According to r²SCAN+rVV10, Sr5Sb2OTe [P4/mmm] has a formation energy of -1.87 eV per atom. According to DFT (LDA), YGa2AlN4 [I-4] (remark: doubtful: it includes the strain energy of another functional's geometry) has a formation energy of -1.10 eV per atom. According to DFT (r2SCAN), Ga2Al2PAs3 [R3m] has a formation energy of -0.56 eV per atom. At the DFT (r2SCAN) level, LiAgZnSiSe3Te [P1] shows a formation energy of -0.62 eV per atom. According to DFT (r2SCAN), lithium aluminum selenide (LiAlSe2) [P-3m1] has a formation energy of -1.19 eV per atom. According to MS1, FeC2N2S2 [P-1] (remark: doubtful: it includes the strain energy of another functional's geometry) has a formation energy of 0.16 eV per atom. According to r²SCAN+rVV10, CaTl2O2 [R-3m] has a formation energy of -1.77 eV per atom. At the DFT-PBEsol level, YNi4Sn [Cmmm] shows a formation energy of -0.42 eV per atom.